[r2SCAN+rVV10] lithium tetrasilicate in Pmc21, No. 26: formation energy = -2.92 eV/atom
[a learned potential, on slabs that it relaxed and DFT didn't] Hg2CaBa4Si2 in I4/mcm, No. 140, face: (0 0 1): ⟨γ⟩_Wulff (MLIP-relaxed slabs, not DFT-relaxed) = 0.54 J m-2, fractional contribution of the dominant facet family to the Wulff surface area, using MLFF-relaxed rather than DFT-relaxed slabs = 44 %, flatness of the equilibrium crystal shape from slabs relaxed with a machine-learning potential rather than DFT = 1.09, elongation of the Wulff construction from slabs optimized with a machine learning interatomic potential but not with DFT = 1, ECS sphericity from MLFF-relaxed slabs without DFT relaxation = 0.96, Wulff area fraction of {001} from slabs relaxed with a machine-learned potential and not with DFT = 7 %